DFT results

Crystal, Symmetry, Theory, Mixing energy relative to Zn2Sn2P3As and Zn2Sn2Bi3As in the C2 structure [meV atom⁻¹]
AsBi2PSn2Zn2, P1, HISS, 19.26